Computed values

Cs₂FeAlO₄ in Pmn2₁ was studied in DFT-PBE, where its largest local moment equals 3.54 Bohr magnetons, its magnetisation μ_0M equals 0.00 T and its min(E_non-FM) − E_FM equals -27 meV per magnetic atom.